Task: estimate the optB88-vdW//rev-vdW-DF2 result for HCOOH* → HCOO* + H* on Rh(111) already carrying 3.0 × 10¹⁴ CH₂CHCH₂/cm² (A = 1.01 nm²) (remark: the same calculation in rev-vdW-DF2 missed its lab check on clean surfaces' barriers).
Answer: barrier height from the adsorbed reactant to the transition state 0.20 eV, transition-state energy relative to the separately adsorbed products 0.97 eV and ΔΔE_TS (covered − clean, each vs. gas phase) -0.11 eV

Q: What does r2SCAN meta-GGA give for Ca-substituted polar orthorhombic ZrO₂ with Ca on 6.25% of cation sites and 3.12% of the O sites vacant to compensate it ((001) film with ε_xx = ε_yy = +2% in the film plane, one Zr₃₀Ca₂O₆₂ SQS supercell, homogeneous reversal, former spacer layers carrying the polarization afterwards and former polar layers acting as spacers) (remark: not checked against measurements; the polar phase is strongly distorted)?
A: The polarization reversal barrier is 18.2 meV per formula unit, the energy of the switched state referenced to the as-built state, dopants staying on the same sites is 16.3 meV per formula unit and the ferroelectric polarization P_s along c, half of the total reversal 2P_s is 32.9 μC/cm².

Q: What does RPBE//rev-vdW-DF2 give for the reaction Ti(CH3CH(CH3)O)* + H* → Ti* + CH3CH(CH3)OH* on Si/Ti-terminated Ti5Si3(0001) (remark: this method puts whole depositions too far uphill; the program warned about an electronic state)?
A: The ΔE_rxn (species adsorbed separately) is 2.19 eV.

Task: estimate the optB88-vdW//rev-vdW-DF2 result for Al(CH3)3 adsorbed on Al-terminated Ni2Al3(10-11) (remark: the same calculation in rev-vdW-DF2 missed its lab check on binding energies; some starts fell apart, so it may be short-lived).
Answer: harmonic-oscillator adsorption free energy at 10 Pa, 200 °C 0.17 eV, harmonic-oscillator adsorption free energy at 10 Pa, 300 °C 0.44 eV and harmonic-oscillator adsorption free energy at 10 Pa, 400 °C 0.70 eV

Q: What does harmonic transition-state theory on optB88-vdW//rev-vdW-DF2 give for (CH₃)₂NNH₂* → CH₃N(CH₂)NH₂* + H* on Ru(0001) already carrying 5.9 × 10¹⁴ CH₃/cm² (A = 1.02 nm²) (remark: the same calculation in rev-vdW-DF2 missed its lab check on clean surfaces' barriers; any barrier to entering the layer is left out; may be too fast, as any rise to the separated fragments isn't counted)?
A: The log10 of the reactive sticking probability at 300 °C, assuming no blocking by the layer is -0.7.

Task: estimate the ωB97X-D3(BJ) result for gaseous W(CO)5(thf)⁺ (doublet, cation of: pentacarbonyl(tetrahydrofuran)tungsten).
Answer: zero-point energy E_ZP 4.384 eV

Q: What does RPBE on r2SCAN geometries give for interstitial Ga in WSi2 (I4/mmm) (remark: not checked against measurements; may not be converged with the cell's size; a lower, disordered structure isn't counted; it pushes an atom of Si off its site)?
A: The E_sol(Ga) vs. bulk Ga is 6.22 eV.

Task: estimate the HSE06 on r2SCAN geometries result for a Ga atom (bonded to 4 O; 3.48 Å from the defect) at an O vacancy (charge 0; the missing O was bonded to 1 In and 2 Ga; nearest metals Ga at 1.6 Å, Ga at 1.6 Å, In at 2.3 Å, Ga at 3.5 Å and Ga at 3.8 Å) in amorphous In-Ga-Zn oxide (In:Ga:Zn = 2:3:1) (remark: such values missed their lab check; a learned potential made the glass).
Answer: ⁷¹Ga quadrupolar coupling constant C_Q 9.8 MHz

Q: What does a collision-limit estimate on ωB97M(2)//PBE0-D3(BJ) give for the gas-phase reaction Ti(OMe)3(OiPr) → Ti(OMe)3 + OiPr (remark: not checked against measurements)?
A: The log10 of an upper bound on the high-pressure rate constant in s⁻¹ at 200 °C is -24.5, the log10 of an upper bound on the high-pressure rate constant in s⁻¹ at 300 °C is -16.7 and the log10 of an upper bound on the high-pressure rate constant in s⁻¹ at 400 °C is -11.2.

Task: estimate the HSE06 ΔSCF on r2SCAN+rVV10 geometries result for a surface Hf atom (bonded to 5 O and N, and to F of the adsorbate; 1.1 Å below the adsorbate-free surface's top heavy atom; one of 2 alike) beside reacted hexafluorobutadiene (split into C4F5 (on O) and F (on Hf)) on aminated m-HfO₂(001) (3.8 μ-NH₂ nm⁻², 3.8 μ-OH nm⁻²) (surface coverage 0.95 nm⁻²) (remark: its lab check passed, but had no case like this; the surface is metastable, as it has a lower form; other products may be lower; less sure for a transition metal in a compound).
Answer: Hf 4f7/2 BE shift from the substrate signal -0.18 eV

Task: estimate the harmonic transition-state theory on RPBE//rev-vdW-DF2 result for the surface step Al(CH₃)₃* + ZrI₄* → Al(CH₃)₃I* + ZrI₃* at the Al-terminated (110) facet of D0_23-type ZrAl₃ (remark: close to its periodic image, so may depend on the cell's size; the path's real top is probably higher; only an estimate, as no saddle converged).
Answer: common logarithm of the rate constant of the forward reaction in s⁻¹ per site, at 200 °C and unit coverages -10.1, common logarithm of the rate constant of the forward reaction in s⁻¹ per site, at 300 °C and unit coverages -6.3 and common logarithm of the rate constant of the forward reaction in s⁻¹ per site, at 400 °C and unit coverages -3.7

Task: estimate the r2SCAN-D4//ωB97X-D3(BJ) result for the gas-phase ion-pair formation e⁻ + SeMe(NiPr2) → Se(NiPr2)⁺ + CH3⁻ + e⁻ (remark: not checked against measurements).
Answer: thermodynamic threshold (T = 0 K) 9.29 eV